| Formula | Space group | Theory | Result | experiment |
|---|---|---|---|---|
| TeSe$_2$ | R$\bar{3}$m | HSE06+D3 | electronic permittivity 17.03; lowest optical vibration at Γ 43 cm⁻¹; highest vibration at Γ, with the longitudinal shift 240 cm⁻¹ | - |
| NbMn$_2$P$_{12}$ | C2/c | PBEsol+U, on the structure from r²SCAN+U | electronic permittivity 19.87 | - |
| FeTi6SbO16 | P2 | HSE06, on the structure from r²SCAN+U | electronic permittivity 5.60 | - |
| MgFeP$_2$O$_7$ | P$\bar{1}$ | HSE06, on the structure from r²SCAN+U | electronic permittivity 2.78 | - |
| cubic boron arsenide | F$\bar{4}$3m | HSE06+D3 | electronic permittivity 8.82; lowest optical vibration at Γ 739 cm⁻¹; highest vibration at Γ, with the longitudinal shift 744 cm⁻¹ | - |
| LiTiOF3 | Pc | r²SCANh | electronic permittivity 3.03; lowest optical vibration at Γ 85 cm⁻¹; highest vibration at Γ, with the longitudinal shift 960 cm⁻¹ | - |
| AuSi$_2$AsP$_2$ | Cmc2$_1$ | HSEsol | electronic permittivity 13.81; lowest optical vibration at Γ 48 cm⁻¹; highest vibration at Γ, with the longitudinal shift 535 cm⁻¹ | - |
| Lu$_2$O$_3$ (lutetium oxide) | C2/m | PBE0 | electronic permittivity 3.65; lowest optical vibration at Γ 55 cm⁻¹; highest vibration at Γ, with the longitudinal shift 692 cm⁻¹ | Lu2O3 (Ia-3): electronic permittivity = 4 |